r2SCAN+rVV10 gives one Ag atom on free-standing monolayer 1T-ZrS2 with one S vacancy in the upper face (where it lands from above) a Bader charge of Ag of -0.34 e and a shortest Ag-Zr distance of 2.94 Å. TASK gives Cu2ScAl (Fm-3m) (remark: not checked against measurements) a ballistic conductance per area (across the (001) plane) of 0.569 ×10¹⁵ S/m², a ballistic conductance per area (across the (110) plane) of 0.594 ×10¹⁵ S/m², a ballistic conductance per area (across the (111) plane) of 0.635 ×10¹⁵ S/m² and a ballistic conductance per area (mean over all planes) of 0.604 ×10¹⁵ S/m². harmonic transition-state theory on optB88-vdW//rev-vdW-DF2 predicts that CH3CH2CH2CH3(ads) → CH3CH2CH2CH2(ads) + H(ads) on Al-terminated Al3Ti(110) (remark: the same calculation in rev-vdW-DF2 missed its lab check on barriers) has a log10 of the forward rate constant in s⁻¹ (200 °C) of -4.4, a log10 of the forward rate constant in s⁻¹ (300 °C) of -1.6, a log10 of the forward rate constant in s⁻¹ (400 °C) of 0.4, a log10 of the backward rate constant in s⁻¹ (300 °C, per site at unit coverages) of 3.2 and a log10 of the reaction probability per collision from the gas (300 °C) of -13.5. LAK on r2SCAN geometries gives an O atom (bonded to 1 In, 1 Ga and 1 Zn; to 1 In, 1 Ga and 2 Zn without the defect; 3.10 Å from the defect) at an O vacancy holding one H (charge -1; as H on metal; the missing O was bonded to 1 In and 2 Zn; nearest metals Zn at 1.2 Å, In at 1.9 Å, Zn at 2.1 Å, Ga at 3.1 Å and Zn at 3.7 Å) in low-density a-InGaZnO4 model with ρ = 5.53 g·cm⁻³ (remark: such values missed their lab check; a learned potential made the glass; metals trap two of the electrons, and in HSE06 such forms are almost never as stable as charge +1; includes a lasting rearrangement of the glass) a quadrupole coupling C_Q of ¹⁷O of 3.72 MHz. DD-PBE0 on HSE06 geometries gives the Fe_i defect in wurtzite GaN (P6_3mc) (charge +3, spin 5/2, about C3v symmetry, nucleus: Ga with 4 N at 1.93 to 1.99 Å, 3.87 Å from the atom with the most spin, mean of 3 alike) a quadrupole coupling eQVzz/h of ⁶⁹Ga of 12.6 MHz and a net spin on the atom (in its Voronoi cell) of 0.002 electrons. LAK on r2SCAN geometries gives a Zn atom (bonded to 4 O; 2.39 Å from the defect) at interstitial H (charge +1; as a hydroxyl; nearest metals Zn at 2.4 Å, Zn at 2.6 Å, Zn at 2.6 Å, Zn at 3.0 Å and Ga at 3.0 Å) in amorphous Ga-Zn oxide (Ga:Zn = 1:5) (remark: such values missed their lab check; a learned potential made the glass) a quadrupole coupling C_Q of ⁶⁷Zn of -12.0 MHz. PBEsol on rescaled r2SCAN geometries gives a free-standing 0.48 nm diameter [100] nanowire of Mo3Al (Pm-3n) (6 atoms per repeat, as Al2Mo4, 300 K, current along the wire) (remark: not checked against measurements) a ballistic conductance of 3.97 G₀, a ballistic conductance per cross-sectional area of 1.70 ×10¹⁵ S/m², a ratio to the bulk's ballistic conductance per area of 3.05 and a ratio to the bulk's conductivity (at the same constant relaxation time) of 4.67. optB88-vdW//rev-vdW-DF2 gives Ti(cyclo[CCHCHCHCH])Cl3 adsorbed on N/Ti-terminated TiN(100) (remark: the same calculation in rev-vdW-DF2 missed its lab check) a formation energy (against Ti(s), CH4(g), HCl(g) and H2(g)) of -1.95 eV. r2SCAN+rVV10 gives SrTiO3 perovskite (stress-free, space group Cc) (remark: not checked against measurements; its symmetry isn't settled) a share of O in the valence band edge of 0.98 and a share of Ti in the conduction band edge of 0.93. r2SCAN+rVV10 predicts that monoclinic (P21/c) Hf0.5Zr0.5O2 with Y on 3.12% of the cation sites, Sc on 3.12% of the cation sites and compensating vacancies on 1.56% of the O sites (stress-free, one quasi-random Hf15Zr15YScO63 cell) (remark: not checked against measurements) has an energy relative to the polar Pca21 phase of -33.9 meV per formula unit. ωB97M-V//ωB97X-D3(BJ) gives cleavage of the SeO2–O bond in gas-phase SeO3 (remark: not checked against measurements) a bond dissociation energy at 0 K of 1.94 eV. scalar-relativistic r2SCAN predicts that the isolated neutral H–Pt diatomic system (lowest electronic state found, positive when Pt carries the partial positive charge) has a dipole moment (1.3 Å apart) of 1.02 D.